Calculated properties

compound; space group; theory; max. atomic-sphere spin moment m_s [μ_B]; average spin splitting within 1 eV below the valence band maximum [eV]; avg. spin splitting (CBM to CBM + 1 eV) [eV]; ΔE (lowest non-altermagnetic order minus lowest altermagnetic order) [meV per magnetic atom]
LiCuRhF6; C2/c, no. 15; r2SCAN+U; 0.80; 0.013; 0.041; 0.5